{"compound": "Cd₅S₂SeTe₂", "space_group": "Cm", "system": "neutral vacancy on the tellurium sublattice (site 1 of 2), pure-element reservoirs, 30-atom supercell", "method": "PBEsol", "E_f [eV]": 2.01}
{"compound": "Y₂TaNbO₈", "space_group": "C2", "system": "neutral vacancy on the yttrium sublattice (site 1 of 2), pure-element reservoirs, 24-atom supercell", "method": "PBE", "remark": "doubtful", "E_f [eV]": 14.66}
{"compound": "CoNiSi₄", "space_group": "R3̄m", "system": "neutral cobalt-on-nickel antisite, pure-element reservoirs, 24-atom supercell", "method": "RPBE", "remark": "doubtful: it includes the strain energy of another functional's geometry", "E_f [eV]": -0.29}
{"compound": "In₂Ga₂SSe₃", "space_group": "P3m1", "system": "neutral vacancy on the selenium sublattice (site 1 of 3), +1% biaxial epitaxial strain on (0001) (ordered-phase indexing), 32-atom simulation cell, elemental phases as reference", "method": "SevenNet-0+D3(BJ) (machine-learned potential)", "E_f [eV]": 1.85}
{"compound": "Ga₂AlSb₃", "space_group": "P3m1", "system": "neutral vacancy on the antimony sublattice (next to 4 Ga), pure-element reservoirs, 24-atom supercell", "method": "PBEsol", "remark": "doubtful", "E_f [eV]": 2.56}
{"compound": "Cu3Al", "space_group": "P4/mmm", "system": "neutral Al-on-Cu antisite (site 2 of 2), 32-atom cell, Al-rich", "method": "WC", "remark": "doubtful: it includes the strain energy of another functional's geometry", "E_f [eV]": -0.34}
{"compound": "Ti2HgC2", "space_group": "P4mm", "system": "neutral C interstitial, 40-atom cell, from the pure elements", "method": "r2SCAN", "E_f [eV]": 1.95}
{"compound": "Mg₂ZnO₃", "space_group": "Cc", "system": "neutral vacancy on the zinc sublattice, pure-element reservoirs, 36-atom supercell", "method": "PBEsol", "E_f [eV]": 6.33}
{"compound": "Sb₂SeTe₂", "system": "neutral tellurium-on-selenium antisite in a sheet, pure-element reservoirs, 35-atom supercell", "method": "r2SCAN", "remark": "doubtful: it includes the strain energy of another functional's geometry", "E_f [eV]": 0.18}
{"compound": "HfW2Ti5C8", "space_group": "C2/m", "system": "neutral W vacancy, 32-atom cell, from the pure elements", "method": "PBE", "E_f [eV]": 4.15}
{"compound": "SnGeSiN₄", "space_group": "P2₁/m", "system": "neutral germanium-on-tin antisite, pure-element reservoirs, 28-atom supercell", "method": "SevenNet-l3i5 (machine-learned potential)", "E_f [eV]": -0.80}
{"compound": "K2RuMoO6", "space_group": "P4/mmm", "system": "neutral H interstitial, 30-atom cell, from the pure elements", "method": "AM05", "remark": "doubtful: it includes the strain energy of another functional's geometry", "E_f [eV]": -0.27}
{"compound": "bismuth oxyselenide (Bi₂O₂Se)", "space_group": "I4/mmm", "system": "neutral oxygen self-interstitial, pure-element reservoirs, 25-atom supercell", "method": "SCAN", "remark": "doubtful: it includes the strain energy of another functional's geometry", "E_f [eV]": -0.78}
{"compound": "ordered Sn₀.₅Ge₀.₂₅Si₀.₂₅", "space_group": "R3m", "system": "neutral silicon-on-germanium antisite, pure-element reservoirs, 28-atom supercell", "method": "MACE-MPA-0 (machine-learned potential)", "E_f [eV]": 0.25}
{"compound": "TiVO₄", "space_group": "Cmmm", "system": "neutral interstitial boron, pure-element reservoirs, 24-atom supercell", "method": "LDA", "E_f [eV]": -1.68}
{"compound": "Hf₂N₂ClBr", "space_group": "R3m", "system": "neutral vacancy on the bromine sublattice, pure-element reservoirs, 24-atom supercell", "method": "vdW-DF-C09", "remark": "doubtful: it includes the strain energy of another functional's geometry", "E_f [eV]": 3.87}